Computed values

According to r²SCAN, a two-dimensional crystal of Ga6TeSe5 has a mixing energy relative to isostructural GaTe and GaSe sheets of 6.833 meV/atom.
At the PBEsol+D3(BJ) level, a two-dimensional crystal of Ga4Te3Se (remark: doubtful: it includes the strain energy of another functional's geometry) shows a mixing energy relative to isostructural GaTe and GaSe sheets of 13.10 meV/atom.
At the PBEsol+D3(BJ) level, a two-dimensional crystal of Ga2TeSe (remark: doubtful: it includes the strain energy of another functional's geometry) shows a mixing energy relative to isostructural GaTe and GaSe sheets of 12.39 meV/atom.
At the GGA-PBEsol level, a two-dimensional crystal of Ga4TeSe3 shows a mixing energy relative to isostructural GaTe and GaSe sheets of 13.96 meV/atom.